First-principles data

Crystal; Symmetry; Functional; Remark; ΔE_mix vs. Pm-3m ScRh and Pm-3m ScAg [meV per atom]
Sc4AgRh3; Im-3m, cubic; WC; doubtful: it includes the strain energy of another functional's geometry; 43.19